DFT results

CaZn4O5 [#156] / r2SCAN / density-of-states mass of the electrons 0.39 mₑ / density-of-states mass of the holes 2.65 mₑ / electrons' least distance to the next band, among the states near their edge 0.58 eV / electron mass in the lightest direction 0.25 mₑ / electron mass in the heaviest direction 2.79 mₑ / distance from the electrons' edge to the other spin's 0.00 eV
orthorhombic perovskite SrTcO3 [#62] / r2SCAN / energy of formation -2.44 eV/atom
Ba3Ni2O6 [I4/mmm] / r2SCAN (remark: the magnetic order is undecided) / net moment 0.00 μB/atom
Li7NbO6 [#146] / HSE06 / calculated band gap 5.36 eV